First-principles data

LAK on r2SCAN geometries gives an In atom (bonded to 6 O; 3.00 Å from the defect) at interstitial H (charge +1; as a hydroxyl; nearest metals In at 2.5 Å, Ga at 2.5 Å, Zn at 2.5 Å, In at 2.5 Å and In at 3.0 Å) in amorphous form of InGaZnO₄ (remark: such values missed their lab check, which had only other elements; a learned potential made the glass) a C_Q(¹¹⁵In) of -189 MHz.